Computed values

crystal, space group, method, result
NiAs-type titanium arsenide, -, DFT-r2SCAN, ρ_ph(300 K) along the most conductive axis 20.61 uOhm cm
LiPdH2, R-3m, DFT-r2SCAN, "ρ_ph(300 K) along the most conductive axis 2.20 uOhm cm; electrical resistivity anisotropy ratio (max/min) 19.67; phonon contribution to the resistivity at 77 K (Ziman formula, r2SCAN meta-GGA) 0.46 uOhm cm; temperature coefficient of resistivity (TCR) due to electron-phonon scattering at 300 K, calculated with r2SCAN 0.423 % per K; τ_Drude (300 K, r2SCAN) 65.5 fs; Drude plasma frequency calculated with r2SCAN 4.81 eV"